DFT results

optB86b-vdW gives Cs2La2AsS2 [R-3m] an ionisation energy of a free-standing layer of 2.51 eV, a vacuum level offset ΔE_vac between the two sides of an isolated layer of 0.00 eV, a calculated band gap increase from bulk to freestanding monolayer of 0.00 eV, a net magnetic moment per unit area of a freestanding monolayer of 0 μB per nm² and an energy of exfoliation of 20.4 meV/Å^2.